PbHf15O32 [P1, #1]; DFT-r2SCAN; magnetic moment: 0.0 μB per atom
Bi2Cu4Sb2O4S5 [I4/mmm, #139]; r2SCAN+rVV10; mean atomic volume: 16 Å³/atom
Sr3Ta2O8 [Pc, #7]; DFT-HSE06; magnetic moment: 0.0 μB per atom
Cs7Mo3O13 [P21/m]; r2SCAN+U (remark: the magnetic order is undecided); maximum local magnetic moment: 0.92 Bohr magnetons; magnetic polarization J: 0.02 T; ferromagnetic stabilization energy relative to the lowest competing magnetic order: 0.0 meV per magnetic atom